Calculated properties

At the r2SCAN level, Sn in Si(001) at +1% strain under H at Δμ = −0.38 eV shows a surface free energy of 0.709 J/m^2, a distance in Δμ to the closest phase boundary of 0.20 eV and an energy change upon segregation ΔE_seg of -0.146 eV.
According to r2SCAN, Si incorporated in Ge(001) at ε = +1% under Bi exposure with Δμ(Bi) = −0.05 eV has a surface free energy of 0.365 J/m^2, a chemical potential for surface clearing of -0.747 eV, an average surface stress τ_avg of -0.261 N/m, a distance in Δμ to the closest phase boundary of 0.70 eV and an energy change upon segregation ΔE_seg of 0.0779 eV.